Calculated properties

According to r2SCAN meta-GGA, PdAg2O2 in Immm (pressurized to 2 GPa) has a lowest zone-center optical phonon frequency (negative if imaginary) of 35.90 1/cm.
At the DFT (PBE) level, ordered Sc0.75In0.25N in P4/mmm shows a unit cell dimension a of 3.224 angstrom, a c-axis lattice parameter of 9.188 angstrom, a crystal density of 5.315 g/cc and a mean distance to the closest neighbouring atom of 2.246 angstrom.